Relaxed structures from a DFT study of CH2CHC adsorbed on Pt(111)

They can include metastable forms and reference structures, such as a clean host or a free molecule. Learned potentials proposed many of the starting structures, and made any amorphous part.

A slab (C3H3Pt76), relaxed in rev-vdW-DF2 with the first 38 atoms held:
82
Lattice="12.1874 0 0 -6.0937 10.5546 0 0 0 25" pbc="T T F"
Pt 0 0 6
Pt 4.811 0.555 6
Pt 9.622 1.111 6
Pt 2.245 1.667 6
Pt 7.056 2.222 6
Pt -0.321 2.777 6
Pt 4.49 3.333 6
Pt 9.301 3.889 6
Pt 1.924 4.444 6
Pt 6.735 5 6
Pt -0.641 5.555 6
Pt 4.169 6.111 6
Pt -3.207 6.666 6
Pt 1.604 7.222 6
Pt 6.414 7.777 6
Pt -0.962 8.333 6
Pt 3.849 8.888 6
Pt -3.528 9.444 6
Pt 1.283 9.999 6
Pt 3.207 0.37 8.283
Pt 8.018 0.926 8.283
Pt 0.641 1.481 8.283
Pt 5.452 2.037 8.283
Pt 10.263 2.592 8.283
Pt 2.886 3.148 8.283
Pt 7.697 3.703 8.283
Pt 0.321 4.259 8.283
Pt 5.132 4.814 8.283
Pt -2.245 5.37 8.283
Pt 2.566 5.925 8.283
Pt 7.377 6.481 8.283
Pt 0 7.036 8.283
Pt 4.811 7.592 8.283
Pt -2.566 8.147 8.283
Pt 2.245 8.703 8.283
Pt -5.132 9.258 8.283
Pt -0.321 9.814 8.283
Pt 4.49 10.369 8.283
Pt 1.608 0.183 10.522
Pt 6.423 0.752 10.539
Pt 11.228 1.297 10.529
Pt 3.856 1.863 10.53
Pt 8.669 2.428 10.533
Pt 1.289 2.969 10.537
Pt 6.112 3.543 10.537
Pt -1.268 4.086 10.544
Pt 3.535 4.642 10.536
Pt 5.769 6.307 10.545
Pt 5.446 9.06 10.537
Pt 2.886 10.186 10.535
Pt 8.363 5.228 10.586
Pt 0.974 5.754 10.56
Pt -1.591 6.848 10.57
Pt 3.169 7.407 10.593
Pt -4.147 7.951 10.583
Pt 0.644 8.509 10.577
Pt -1.904 9.628 10.566
Pt 12.182 0.002 12.822
Pt 4.818 0.66 12.835
Pt 9.633 1.121 12.826
Pt 2.257 1.689 12.834
Pt 7.073 2.273 12.831
Pt -0.306 2.738 12.829
Pt 4.523 3.38 12.833
Pt 9.315 3.888 12.827
Pt 1.988 4.413 12.826
Pt 6.771 5.038 12.842
Pt 4.199 6.133 12.849
Pt 6.422 7.801 12.849
Pt 3.849 8.905 12.844
Pt -3.582 9.52 12.83
Pt 1.303 10.061 12.822
Pt -0.604 5.437 12.861
Pt -1.055 8.502 12.863
Pt -3.166 6.709 13.042
Pt 1.659 7.242 13.045
C -0.074 6.978 13.974
C -1.018 7.607 14.844
C -2.371 6.982 14.989
H -2.339 5.955 15.382
H -3.063 7.613 15.56
H -0.693 8.359 15.574

A slab (C3H3Pt76), relaxed in rev-vdW-DF2 with the first 38 atoms held:
82
Lattice="12.1874 0 0 -6.0937 10.5546 0 0 0 25" pbc="T T F"
Pt 0 0 6
Pt 4.811 0.555 6
Pt 9.622 1.111 6
Pt 2.245 1.667 6
Pt 7.056 2.222 6
Pt -0.321 2.777 6
Pt 4.49 3.333 6
Pt 9.301 3.889 6
Pt 1.924 4.444 6
Pt 6.735 5 6
Pt -0.641 5.555 6
Pt 4.169 6.111 6
Pt -3.207 6.666 6
Pt 1.604 7.222 6
Pt 6.414 7.777 6
Pt -0.962 8.333 6
Pt 3.849 8.888 6
Pt -3.528 9.444 6
Pt 1.283 9.999 6
Pt 3.207 0.37 8.283
Pt 8.018 0.926 8.283
Pt 0.641 1.481 8.283
Pt 5.452 2.037 8.283
Pt 10.263 2.592 8.283
Pt 2.886 3.148 8.283
Pt 7.697 3.703 8.283
Pt 0.321 4.259 8.283
Pt 5.132 4.814 8.283
Pt -2.245 5.37 8.283
Pt 2.566 5.925 8.283
Pt 7.377 6.481 8.283
Pt 0 7.036 8.283
Pt 4.811 7.592 8.283
Pt -2.566 8.147 8.283
Pt 2.245 8.703 8.283
Pt -5.132 9.258 8.283
Pt -0.321 9.814 8.283
Pt 4.49 10.369 8.283
Pt 6.418 0.745 10.531
Pt 3.845 1.843 10.539
Pt 8.676 2.409 10.54
Pt 1.274 2.945 10.539
Pt 6.1 3.527 10.527
Pt -1.285 4.051 10.541
Pt 3.518 4.619 10.533
Pt 0.938 5.727 10.54
Pt 3.192 7.397 10.534
Pt 0.634 8.509 10.529
Pt -1.923 9.629 10.536
Pt 2.885 10.184 10.532
Pt 1.593 0.165 10.573
Pt 11.249 1.251 10.599
Pt 8.348 5.209 10.585
Pt 5.765 6.313 10.568
Pt -1.634 6.841 10.579
Pt -4.165 7.958 10.567
Pt 5.447 9.073 10.554
Pt 4.856 0.576 12.835
Pt 9.617 1.1 12.843
Pt 2.244 1.682 12.828
Pt 7.073 2.225 12.825
Pt -0.331 2.762 12.849
Pt 4.485 3.325 12.826
Pt 9.301 3.891 12.847
Pt 1.898 4.418 12.832
Pt 6.712 4.95 12.832
Pt -0.66 5.541 12.846
Pt 4.097 6.065 12.835
Pt 1.579 7.193 12.832
Pt -0.908 8.329 12.822
Pt 3.777 8.878 12.817
Pt 1.281 10.008 12.826
Pt 6.284 7.721 12.862
Pt -3.435 9.519 12.863
Pt 6.072 10.523 13.043
Pt -3.214 6.655 13.078
C -4.18 8.112 14.017
C 6.881 8.372 14.866
C 6.41 9.784 14.997
H -5.008 10.465 15.388
H 6.545 7.62 15.591
H 5.474 9.861 15.564

A slab (C3H3Pt76), relaxed in rev-vdW-DF2 with the first 38 atoms held:
82
Lattice="12.1874 0 0 -6.0937 10.5546 0 0 0 25" pbc="T T F"
Pt 0 0 6
Pt 4.811 0.555 6
Pt 9.622 1.111 6
Pt 2.245 1.667 6
Pt 7.056 2.222 6
Pt -0.321 2.777 6
Pt 4.49 3.333 6
Pt 9.301 3.889 6
Pt 1.924 4.444 6
Pt 6.735 5 6
Pt -0.641 5.555 6
Pt 4.169 6.111 6
Pt -3.207 6.666 6
Pt 1.604 7.222 6
Pt 6.414 7.777 6
Pt -0.962 8.333 6
Pt 3.849 8.888 6
Pt -3.528 9.444 6
Pt 1.283 9.999 6
Pt 3.207 0.37 8.283
Pt 8.018 0.926 8.283
Pt 0.641 1.481 8.283
Pt 5.452 2.037 8.283
Pt 10.263 2.592 8.283
Pt 2.886 3.148 8.283
Pt 7.697 3.703 8.283
Pt 0.321 4.259 8.283
Pt 5.132 4.814 8.283
Pt -2.245 5.37 8.283
Pt 2.566 5.925 8.283
Pt 7.377 6.481 8.283
Pt 0 7.036 8.283
Pt 4.811 7.592 8.283
Pt -2.566 8.147 8.283
Pt 2.245 8.703 8.283
Pt -5.132 9.258 8.283
Pt -0.321 9.814 8.283
Pt 4.49 10.369 8.283
Pt 1.604 0.183 10.535
Pt 11.223 1.292 10.538
Pt 3.852 1.854 10.539
Pt 1.269 2.962 10.539
Pt 3.527 4.623 10.539
Pt 0.95 5.735 10.535
Pt -1.604 6.854 10.539
Pt 3.218 7.394 10.535
Pt -4.165 7.956 10.54
Pt 0.648 8.527 10.536
Pt 5.461 9.055 10.539
Pt -1.913 9.641 10.541
Pt 2.894 10.179 10.539
Pt 6.432 0.768 10.567
Pt 8.657 2.41 10.573
Pt 6.104 3.516 10.575
Pt -1.314 4.069 10.568
Pt 8.337 5.176 10.573
Pt 5.792 6.265 10.566
Pt 0.014 -0.001 12.831
Pt 4.818 0.568 12.838
Pt 9.659 1.069 12.832
Pt 2.24 1.667 12.828
Pt -0.319 2.779 12.838
Pt 4.441 3.335 12.834
Pt 1.915 4.456 12.831
Pt -0.634 5.563 12.837
Pt 4.168 6.114 12.839
Pt -3.179 6.72 12.831
Pt 1.61 7.224 12.821
Pt 6.423 7.78 12.838
Pt -0.946 8.347 12.83
Pt 3.857 8.876 12.833
Pt -3.524 9.464 12.829
Pt 1.294 10.002 12.833
Pt 7.045 2.188 12.97
Pt 9.352 3.9 12.963
Pt 6.711 5.041 12.968
C 7.716 3.714 14.105
C 7.622 3.702 15.549
H 6.609 3.587 15.953
H 9.691 3.936 15.98
C 8.679 3.821 16.374
H 8.549 3.806 17.456
